{"formula": "(100) Ni2AgSn surface", "sg": "Ama2, #40", "case": "6.6 Å film", "xc": "DFT (PBEsol)", "vacuum work function [eV]": 4.7}
{"formula": "SrPdGa4", "sg": "Cmcm, #63", "xc": "SOGGA11", "cell volume per atom [Å³/atom]": 21}
{"formula": "rhombohedral antimony tritelluride", "case": "Re replacing Sb, 1 in 14", "xc": "rVV10", "net μ_spin per cell [Bohr magnetons]": 1.926, "maximum local spin moment [Bohr magnetons]": 1.080}
{"formula": "Ba2AuAg3Sn4", "sg": "P-4m2", "case": "Pd substituting for Au, 1 in 4", "xc": "DFT (PBEsol)", "remark": "doubtful", "substitution energy [eV]": -0.3}
{"formula": "(001) SbP5 surface", "sg": "P21/m, #11", "case": "5.4 Å film", "xc": "DFT (PBEsol)", "remark": "doubtful: the gap is so narrow that the bands may be crossed or inverted", "computed minimum direct band gap [eV]": 0.164}
{"formula": "Y3CuZn2", "sg": "P4/mmm", "case": "(110) surface, 9.8 Å film", "xc": "hybrid DFT (HSE06)", "density of states within about 0.2 eV of the Fermi energy [states/eV per atom]": 0.609}
{"formula": "HfSnS2Se2", "sg": "C2/m, #12", "case": "P replacing S (next to 3 Sn), 1 in 8", "xc": "HSE06+D3(BJ)", "computed electronic gap between occupied and empty levels [eV]": 0.000}
{"formula": "Rh2ZnIn5", "sg": "P42/m, #84", "xc": "DFT (PBEsol)", "E_form [eV atom⁻¹]": -0.3}
{"formula": "(11-20) RbLi2InCl6 surface", "sg": "R-3, #148", "case": "12.7 Å film", "xc": "HSEsol+SOC", "computed E_gap [eV]": 4.7}
{"formula": "HfTaNb", "sg": "I4mm", "case": "(100) surface, 5.0 Å film", "xc": "DFT (r2SCAN)", "surface energy γ [J m-2]": 2.1}
{"formula": "Nb5Mn", "sg": "P4/mmm", "xc": "BEEF-vdW", "density of states within about 0.4 eV of the Fermi energy [states/eV per atom]": 1.010}
{"formula": "(100) Nb2Pd surface", "sg": "Fmmm, #69", "case": "9.0 Å film", "xc": "vdW-DF2", "density of states within about 0.2 eV of the Fermi energy [states/eV per atom]": 1.134}
{"formula": "HfSnS2Te2", "sg": "P-3m1, #164", "case": "Se replacing S, 1 in 8", "xc": "HSE06+D3(BJ)", "density of states within about 0.4 eV of the Fermi energy [states/eV per atom]": 0.136}
{"formula": "Hf3Zr2S2Se8", "sg": "Cm, #8", "xc": "MACE-MPA-0+D3(BJ) (machine-learned potential)", "cell volume per atom [Å³/atom]": 24}
{"formula": "(110) Hf3MoRu2 surface", "sg": "P4/mmm, #123", "case": "9.1 Å film", "xc": "DFT (PBEsol)", "surface energy γ [J m-2]": 2.5}
{"formula": "Nb2Cr3Si", "sg": "P63/mmc, #194", "case": "neutral Cr on the Nb site, 36-atom cell, from the pure elements", "xc": "DFT (r2SCAN)", "formation energy [eV]": 1.7}
{"formula": "HfVO4", "sg": "Pmc21", "xc": "LDA+U", "maximum local spin moment [Bohr magnetons]": 1.034}
{"formula": "C15 ZrCr2", "sg": "Fd-3m", "xc": "DFT (r2SCAN)", "a [Å]": 7.093, "experimental value": "a = 7.204 Å (C15)"}
{"formula": "vanadium disilicide (VSi2)", "sg": "I4/mmm, #139", "case": "neutral Si-site vacancy, 27-atom cell", "xc": "OFR2", "density of states within about 0.4 eV of the Fermi energy [states/eV per atom]": 0.558}
{"formula": "InSeO3F", "sg": "P-1", "xc": "DFT (PBEsol)", "a [Å]": 4.173, "b lattice parameter [Å]": 6.252, "c [Å]": 6.593, "crystallographic density Dx [g/cm^3]": 5.127, "mean nearest-neighbor separation [Å]": 1.849, "smallest interatomic separation [Å]": 1.692}
{"formula": "W2TiMoTe8", "sg": "P-6m2, #187", "case": "neutral Te-site vacancy (site 4 of 4), 36-atom cell", "xc": "rev-vdW-DF2", "density of states within about 0.4 eV of the Fermi energy [states/eV per atom]": 0.152}
{"formula": "(001) Y4CoPd surface", "sg": "C2/c, #15", "case": "7.6 Å film", "xc": "DFT (r2SCAN)", "surface energy γ [J m-2]": 1.0}
{"formula": "MgCu2SiSe4", "sg": "I-42m", "case": "(100) surface, 14.2 Å film", "xc": "DFT (r2SCAN)", "surface energy γ [J m-2]": 0.8}
{"formula": "(11-20) Y2PTe surface", "sg": "R-3m, #166", "case": "4.1 Å film", "xc": "hybrid DFT (HSE06)", "vacuum work function [eV]": 2.9}